Compound; Space group; System; Theory; Remark; Result
AlBN2; P3m1; B-site Si (Si_B) (site 1 of 4), 25% Si doping; optB86b-vdW; doubtful: the moment doesn't fit the electron count, so bands are partly filled on this k-mesh; "total spin magnetic moment of the cell 0.851 Bohr magnetons; largest single-site spin moment (m_max) 0.115 Bohr magnetons"
chalcopyrite copper aluminium diselenide; -; neutral Cu antisite on the Al site (Cu_Al), 32-atom supercell; WC; -; "total spin magnetic moment of the cell 0.025 Bohr magnetons; largest single-site spin moment (m_max) 0.002 Bohr magnetons"
YGaAlN3; Cm; Al-site Zn (Zn_Al), 1 out of 6; r2SCAN meta-GGA; -; "total spin magnetic moment of the cell 1 Bohr magnetons; largest single-site spin moment (m_max) 0.269 Bohr magnetons"
TiSiO4 (titanium orthosilicate); Pnc2; Ti-site vanadium, 1 out of 4; AM05+U; -; "total spin magnetic moment of the cell 0.999 Bohr magnetons; largest single-site spin moment (m_max) 1.029 Bohr magnetons"
Pb2ZrTiO6 (lead zirconate titanate 50/50); Pmm2; neutral Zr antisite on the Pb site (Zr_Pb), 30-atom supercell; DFT (PBE); doubtful: the moment doesn't fit the electron count, so bands are partly filled on this k-mesh; "total spin magnetic moment of the cell 0.572 Bohr magnetons; largest single-site spin moment (m_max) 0.296 Bohr magnetons"
CsMnSb; P4/nmm; Bi substituting for Sb, 1 in 8; r2SCAN meta-GGA; -; "total spin magnetic moment of the cell 0.000 Bohr magnetons; largest single-site spin moment (m_max) 4.128 Bohr magnetons"
Mg2SnSiN4; I-4; Si-site In (In_Si), 1 out of 4; PBE+D3; doubtful; "total spin magnetic moment of the cell 0.000 Bohr magnetons; largest single-site spin moment (m_max) 0.000 Bohr magnetons"
KCl (muriate of potash); -; Cl-site Se (Se_Cl), 1 out of 16; DFT (PBE); -; "total spin magnetic moment of the cell 1 Bohr magnetons; largest single-site spin moment (m_max) 0.933 Bohr magnetons"
MoSTe; P-3m1; neutral vacancy on the S sublattice (V_S), biaxially strained by -0.8% in the (0001) plane (ordered-cell indices), supercell of 24 atoms; DFT-LDA; doubtful; total spin magnetic moment of the cell 0.000 Bohr magnetons
InAl2As3; P3m1; Al-site Sn (Sn_Al) (site 1 of 2), -1% (0001) biaxial strain ({111} of the parent cubic lattice), 1 out of 8 replaced; AM05; doubtful; "total spin magnetic moment of the cell 0.241 Bohr magnetons; largest single-site spin moment (m_max) 0.046 Bohr magnetons"
orthorhombic perovskite scandium orthoaluminate; -; Sc-site Hf (Hf_Sc), 25% Hf doping; mBJ; doubtful; total spin magnetic moment of the cell 1 Bohr magnetons
wurtzite silver(I) bromide; P63mc; Br-site Te (Te_Br), 1 out of 24; r2SCAN+D4; -; "total spin magnetic moment of the cell 1 Bohr magnetons; largest single-site spin moment (m_max) 0.186 Bohr magnetons"
GeSi2N4; Pm; Ge-site Sb (Sb_Ge) (site 2 of 2), 1 out of 4; PBEsol+D3(BJ); -; "total spin magnetic moment of the cell 0.960 Bohr magnetons; largest single-site spin moment (m_max) 0.158 Bohr magnetons"
Sc2GaAlO6; R3; neutral Al self-interstitial (Al_i), 40-atom supercell; DFT (PBEsol); -; "total spin magnetic moment of the cell 1 Bohr magnetons; largest single-site spin moment (m_max) 0.131 Bohr magnetons"
In2GaAlO6; R3; Al-site Zn (Zn_Al), 1 out of 4; DFT (PBE); -; "total spin magnetic moment of the cell 1 Bohr magnetons; largest single-site spin moment (m_max) 0.114 Bohr magnetons"
ilmenite-type MgGeO3; R-3; Ag substituting for Mg, 1 in 8; WC; -; "total spin magnetic moment of the cell 1 Bohr magnetons; largest single-site spin moment (m_max) 0.404 Bohr magnetons"
HfZrTi2O8; Cmm2; V substituting for Ti (site 1 of 2), 25% V; r2SCAN meta-GGA; -; "total spin magnetic moment of the cell 1 Bohr magnetons; largest single-site spin moment (m_max) 0.810 Bohr magnetons"
beta-gallium(II) selenide; P63/mmc; Se-site Sb (Sb_Se), 1 out of 16; DFT-LDA; doubtful; "total spin magnetic moment of the cell 0.020 Bohr magnetons; largest single-site spin moment (m_max) 0.003 Bohr magnetons"
InAlS3; R3c; In-site Ti (Ti_In), 1 out of 6; DFT (PBEsol); -; "total spin magnetic moment of the cell 1 Bohr magnetons; largest single-site spin moment (m_max) 0.598 Bohr magnetons"
AlTaO4 (aluminium tantalate); C2/m; O-site P (P_O) (site 1 of 4), 1 out of 24; DFT (PBEsol); -; "total spin magnetic moment of the cell 1 Bohr magnetons; largest single-site spin moment (m_max) 0.346 Bohr magnetons"
LiMnVO4; Cmcm; N substituting for O (4-fold site), 12.5% N; PBE+U; not the ground state; "total spin magnetic moment of the cell 9 Bohr magnetons; largest single-site spin moment (m_max) 4.289 Bohr magnetons"
beta-trilithium antimonide; -; neutral vacancy on the Sb sublattice (V_Sb), 64-atom supercell; DFT (PBE); doubtful; "total spin magnetic moment of the cell 0.248 Bohr magnetons; largest single-site spin moment (m_max) 0.021 Bohr magnetons"
niningerite (magnesium sulphide); -; S-site As (As_S), 3.7% As doping; vdW-DF-cx; -; "total spin magnetic moment of the cell 0.998 Bohr magnetons; largest single-site spin moment (m_max) 0.266 Bohr magnetons"
KLaTi2O6; Cm; neutral vacancy on the Ti sublattice (V_Ti) (site 2 of 2), 30-atom supercell; DFT (PBE); -; "total spin magnetic moment of the cell 4.001 Bohr magnetons; largest single-site spin moment (m_max) 0.693 Bohr magnetons"
ordered InP0.5As0.5; P-4m2; neutral vacancy on the In sublattice (V_In), 32-atom supercell; revPBE+D3(BJ); doubtful; "total spin magnetic moment of the cell 0.000 Bohr magnetons; largest single-site spin moment (m_max) 0.000 Bohr magnetons"
Cu2AlGaSe4; I-4; Se-site Bi (Bi_Se), 1 out of 16; HSEsol; doubtful; "total spin magnetic moment of the cell 0.500 Bohr magnetons; largest single-site spin moment (m_max) 0.086 Bohr magnetons"
Bi2Ti4O11 (bismuth tetratitanate); C2/m; neutral vacancy on the Bi sublattice (V_Bi), 34-atom supercell; DFT (PBE); -; "total spin magnetic moment of the cell 1 Bohr magnetons; largest single-site spin moment (m_max) 0.502 Bohr magnetons"
β-trisilicon tetranitride; P63/m; N-site C (C_N) (site 1 of 2), 1 out of 16; DFT (PBEsol); -; "total spin magnetic moment of the cell 0.999 Bohr magnetons; largest single-site spin moment (m_max) 0.349 Bohr magnetons"
BaSrTi2O6; Cm; N substituting for O (site 4 of 4), 4.17% N; DFT (PBE); -; total spin magnetic moment of the cell 1.003 Bohr magnetons
SnGeSi4N8; Pm; neutral vacancy on the N sublattice (V_N) (site 3 of 8), 28-atom supercell; LAK; doubtful; "total spin magnetic moment of the cell 0.500 Bohr magnetons; largest single-site spin moment (m_max) 0.071 Bohr magnetons"
LuF3 (lutetium trifluoride); P-3c1; neutral vacancy on the F sublattice (V_F) (next to 6 F and 3 Lu), 24-atom supercell; DFT (PBE); -; "total spin magnetic moment of the cell 1 Bohr magnetons; largest single-site spin moment (m_max) 0.193 Bohr magnetons"
orthorhombic magnesium silicon nitride; -; Si-site B (B_Si), 25% B doping; DFT (PBEsol); -; "total spin magnetic moment of the cell 0.955 Bohr magnetons; largest single-site spin moment (m_max) 0.216 Bohr magnetons"